DFT results

Calculations on a C atom (bonded to H and 2 C) of intact adsorbed acetylacetone (enol) on hydroxylated monoclinic HfO2(-111), with 2.3 terminal OH, 2.3 bridging OH and 2.3 H2O per nm² (coverage 0.76 per nm²) with PBEsol ΔSCF on r2SCAN+rVV10 geometries (remark: its lab check passed, but had no case like this; at best metastable, as a reacted form is lower) yield a C 1s binding energy (referenced to the vacuum level of the adsorbate-free surface, calibrated to one measured line) of 290.38 eV.

With PBEsol ΔSCF on r2SCAN+rVV10 geometries, we obtain for a C atom (bonded to O and Mo, and to 2 Si and Ti of the surface; one of 2 alike) of intact adsorbed Mo(CO)6 on bare C54-TiSi2(001) (coverage 0.64 per nm²) (remark: its lab check passed, but had no case like this; the thin slab distorts; the surface is metastable, as it has a lower form; at best metastable, as a reacted form is lower) a C 1s core-level binding energy (CLBE, Fermi-level reference, aligned to one measured peak) of 284.45 eV.

With r2SCAN ΔSCF on r2SCAN+rVV10 geometries, we obtain for a C atom (bonded to 3 H and N; one of 2 alike) of intact adsorbed SiH3(NMe2) on bare Mo(110) slab (at a coverage of 0.89/nm²) (remark: its lab check passed, but had no case like this; at best metastable, as a reacted form is lower) a C 1s core-level binding energy (CLBE, Fermi-level reference, aligned to one measured peak) of 285.51 eV.

With PBEsol ΔSCF on r2SCAN+rVV10 geometries, we obtain for a C atom (bonded to 3 H and Si; one of 3 alike) of intact adsorbed SiMe3(OH) on bare Ir(111) slab (at a coverage of 0.98/nm²) (remark: its lab check passed, but had no case like this) a C 1s core-level binding energy (CLBE, Fermi-level reference, aligned to one measured peak) of 283.72 eV.

With HSE06 ΔSCF on r2SCAN+rVV10 geometries, we obtain for a C atom (in C2H6Ga; bonded to 3 H and Ga; one of 2 alike) of reacted GaMe3 (split into C2H6Ga (on C) and CH3 (on Si)) on non-passivated (11$\bar{2}$0) surface of 4H-SiC (at a coverage of 0.93/nm²) (remark: its lab check passed, but had no case like this; other products may be lower) a C 1s binding energy (referenced to the vacuum level of the adsorbate-free surface, calibrated to one measured line) of 289.01 eV and a XPS chemical shift of C 1s from the substrate component of 1.11 eV.

Calculations on a C atom (bonded to H and 2 C; one of 4 alike) of intact adsorbed benzotriazole on hydroxylated monoclinic ZrO$_2$($\bar{1}$11) surface (4.5 bridging OH/nm²) (at a coverage of 0.75/nm²) with HSE06 ΔSCF on r2SCAN+rVV10 geometries (remark: its lab check passed, but had no case like this; at best metastable, as a reacted form is lower; a bond of the surface opens) yield a C 1s binding energy (referenced to the vacuum level of the adsorbate-free surface, calibrated to one measured line) of 290.09 eV.

With PBEsol ΔSCF on r2SCAN+rVV10 geometries, we obtain for a C atom (bonded to 3 H and C; 3.6 Å above the adsorbate-free surface's top heavy atom) of intact adsorbed AlEt3 on SiO$_2$ (amorphous, dried, strained and exposed Si, free OH: 1.4/nm²) (at a coverage of 0.69/nm²) (remark: its lab check passed, but had no case like this; one small patch, and a learned potential made the glass; the surface is metastable, as it has a lower form; at best metastable, as a reacted form is lower) a C 1s binding energy (referenced to the vacuum level of the adsorbate-free surface, calibrated to one measured line) of 289.53 eV.

Calculations on a C atom (in a molecule with no bond to the surface; bonded to 3 H and C; one of 3 alike) of intact adsorbed NEt3 on bare Cu(111) slab (at a coverage of 1.14/nm²) with RPBE ΔSCF on r2SCAN+rVV10 geometries (remark: its lab check passed, but had no case like this; the hole is probably overscreened in this small cell; a charge-transfer final state, so the main line may lie higher) yield a C 1s core-level binding energy (CLBE, Fermi-level reference, aligned to one measured peak) of 284.98 eV.

Calculations on a C atom (bonded to H, 2 C and Ru; one of 5 alike) of intact adsorbed RuCpEt(CO)2 on bare W(110) (coverage 0.88 per nm²) with r2SCAN ΔSCF on r2SCAN+rVV10 geometries (remark: its lab check passed, but had no case like this; a charge-transfer final state, so the main line may lie higher) yield a C 1s core-level binding energy (CLBE, Fermi-level reference, aligned to one measured peak) of 284.90 eV.

With HSE06 ΔSCF on r2SCAN+rVV10 geometries, we obtain for a C atom (in C2H5; bonded to 2 H and C, and to Ga of the surface) of reacted GaEt3 (split into C4H10Ga (on O) and C2H5 (on Ga)) on bare β-Ga2O3(010) (coverage 0.73 per nm²) (remark: its lab check passed, but had no case like this; the surface is metastable, as it has a lower form; other products may be lower) a C 1s binding energy (referenced to the vacuum level of the adsorbate-free surface, calibrated to one measured line) of 289.39 eV.

With PBEsol ΔSCF on r2SCAN+rVV10 geometries, we obtain for a C atom (in C6H18HfN3; bonded to 3 H and N; C-N 1.46 Å; one of 4 alike) of the adsorbed product of the step Hf(NMe2)3* → Hf(NMe2)2* + NMe2* (earlier: Hf(NMe2)4 dissociates at its bond to NMe2) on bare Ge(100) in the p(2×2) buckled-dimer reconstruction (at a coverage of 0.78/nm²) (remark: its lab check passed, but had no case like this; the product may have lower forms) a C 1s binding energy (referenced to the vacuum level of the adsorbate-free surface, calibrated to one measured line) of 291.16 eV.

Calculations on a C atom (bonded to 2 C and N) of intact adsorbed aniline on pristine am-Al$_2$O$_3$ surface (at a coverage of 0.90/nm²) with r2SCAN ΔSCF on r2SCAN+rVV10 geometries (remark: one small patch, and a learned potential made the glass) yield a C 1s binding energy (referenced to the vacuum level of the adsorbate-free surface, calibrated to one measured line) of 292.15 eV.

Calculations on a surface C atom (bonded to 3 C, and to C of the adsorbate; 0.1 Å above the adsorbate-free surface's top heavy atom; one of 4 alike) beside intact adsorbed pyridine on bare diamond(100), with symmetric dimers (2×1) (at a coverage of 0.99/nm²) with r2SCAN ΔSCF on r2SCAN+rVV10 geometries yield a C 1s binding energy (referenced to the vacuum level of the adsorbate-free surface, calibrated to one measured line) of 290.29 eV, a XPS chemical shift of C 1s from the substrate component of -0.66 eV, an initial-state contribution to the C 1s core-level shift relative to the substrate peak of -0.62 eV and a relaxation contribution to the C 1s chemical shift with respect to the substrate peak of -0.04 eV.

Calculations on a C atom (in a molecule with no bond to the surface; bonded to 3 H and C; one of 2 alike) of intact adsorbed acetone on Si(100)-(2×1):H,OH with one of each on every dimer and all OH along the same edge of the row (at a coverage of 0.85/nm²) with HSE06 ΔSCF on r2SCAN+rVV10 geometries (remark: the surface is metastable, as it has a lower form; at best metastable, as a reacted form is lower) yield a C 1s binding energy (referenced to the vacuum level of the adsorbate-free surface, calibrated to one measured line) of 290.88 eV.

Calculations on a C atom (in CH3; bonded to 3 H, and to 3 Co of the surface) of the adsorbed product of the step NMe2* → NMe* + CH3* (earlier: NMe2 is adsorbed alone) on bare Co(0001) slab (at a coverage of 1.19/nm²) with r2SCAN ΔSCF on r2SCAN+rVV10 geometries (remark: its lab check passed, but had no case like this; the product may have lower forms) yield a C 1s core-level binding energy (CLBE, Fermi-level reference, aligned to one measured peak) of 283.80 eV.

Calculations on a C atom (in C2H8N, which has no bond to the surface; bonded to 3 H and N; one of 2 alike) of reacted HNMe2 (turned into C2H8N (with H from the slab, with no bond to the surface)) on hydroxylated (001) face of anatase-phase TiO$_2$ bearing 4.7 terminal OH groups per square nanometer (at a coverage of 0.78/nm²) with PBEsol ΔSCF on r2SCAN+rVV10 geometries (remark: the real surface's full reconstruction is left out; other products may be lower) yield a C 1s binding energy (referenced to the vacuum level of the adsorbate-free surface, calibrated to one measured line) of 292.38 eV.

Calculations on a C atom (bonded to H and 2 O) of intact adsorbed HCOOH on p(2×2) asymmetric-dimer phase of clean Si$_{0.5}$Ge$_{0.5}$(100) (at a coverage of 0.82/nm²) with r2SCAN ΔSCF on r2SCAN+rVV10 geometries (remark: one random arrangement of the alloy; less sure, as electrons probably drifted into a level that the hole pulls down) yield a C 1s binding energy (referenced to the vacuum level of the adsorbate-free surface, calibrated to one measured line) of 293.22 eV.

Calculations on a C atom (bonded to 3 H and Pt; C-Pt 2.03 Å; one of 2 alike) of intact adsorbed Pt(MeCp)Me3 on pristine β-Si$_3$N$_4$(0001) (at a coverage of 0.67/nm²) with PBEsol ΔSCF on r2SCAN+rVV10 geometries (remark: its lab check passed, but had no case like this; the surface is metastable, as it has a lower form; partly dissociated, with a bond stretched by over 18%; at best metastable, as a reacted form is lower) yield a C 1s binding energy (referenced to the vacuum level of the adsorbate-free surface, calibrated to one measured line) of 289.39 eV.

With RPBE ΔSCF on r2SCAN+rVV10 geometries, we obtain for a C atom (in C7H9; bonded to 3 H and C) of the adsorbed product of the step Ru(EtCp)2 → Ru(EtCp)* + EtCp* on bare Ru(0001) slab (at a coverage of 0.99/nm²) (remark: its lab check passed, but had no case like this; the product may have lower forms) a C 1s core-level binding energy (CLBE, Fermi-level reference, aligned to one measured peak) of 284.95 eV.

With HSE06 ΔSCF on r2SCAN+rVV10 geometries, we obtain for a C atom (in C7H12HfNO; bonded to 3 H and N; one of 2 alike) of the adsorbed product of the step O-Hf(C5H5)(NMe2)2* + H2O → O-Hf(C5H5)(NMe2)(OH)* + HNMe2 (earlier: HfCp(NMe2)3 binds at O-H and loses NMe2 as HNMe2) on hydroxylated h-La$_2$O$_3$(0001) with 10.0 OH nm⁻² (at a coverage of 0.83/nm²) (remark: its lab check passed, but had no case like this; one of several forms of this termination; the surface is metastable, as it has a lower form; the product may have lower forms; a little less sure, as it converged slowly) a C 1s binding energy (referenced to the vacuum level of the adsorbate-free surface, calibrated to one measured line) of 289.29 eV.

With PBEsol ΔSCF on r2SCAN+rVV10 geometries, we obtain for a C atom (in CH3; bonded to 3 H, and to O of the surface) of reacted GaMe3 (split into C2H6Ga (on O) and CH3O (with O from the slab, with no bond to the surface)) on bare Cu$_2$O(111) surface (at a coverage of 0.81/nm²) (remark: its lab check passed, but had no case like this; another termination may be more stable; the surface is metastable, as it has a lower form; includes a rearrangement of the slab; other products may be lower; less sure, as electrons probably drifted into a level that the hole pulls down) a C 1s binding energy (referenced to the vacuum level of the adsorbate-free surface, calibrated to one measured line) of 291.03 eV.

With r2SCAN ΔSCF on r2SCAN+rVV10 geometries, we obtain for a C atom (bonded to H and 2 C, and to Ni of the surface) of intact adsorbed CoCp2 on bare Pnma-NiSi(010) (shortest cell edge along b) (at a coverage of 0.89/nm²) (remark: its lab check passed, but had no case like this; the thin slab distorts; the surface is metastable, as it has a lower form; partly dissociated, with a bond stretched by over 18%; a bond of the surface opens) a C 1s core-level binding energy (CLBE, Fermi-level reference, aligned to one measured peak) of 284.18 eV.

Calculations on a C atom (in C2H6Al; bonded to 3 H and Al) of the adsorbed product of the step AlMe3 → AlMe2* + Me* on bare Rh(111) (coverage 1.01 per nm²) with PBEsol ΔSCF on r2SCAN+rVV10 geometries (remark: its lab check passed, but had no case like this; the product may have lower forms) yield a C 1s core-level binding energy (CLBE, Fermi-level reference, aligned to one measured peak) of 283.48 eV.

With RPBE ΔSCF on r2SCAN+rVV10 geometries, we obtain for a C atom (in C9H24N3Zr; bonded to 3 H and N; one of 3 alike) of the adsorbed product of the step Zr(NEtMe)4 → Zr(NEtMe)3* + NEtMe* on bare TiN(100) surface (at a coverage of 0.86/nm²) (remark: its lab check passed, but had no case like this; the product may have lower forms; the hole is probably overscreened in this small cell) a C 1s core-level binding energy (CLBE, Fermi-level reference, aligned to one measured peak) of 286.59 eV.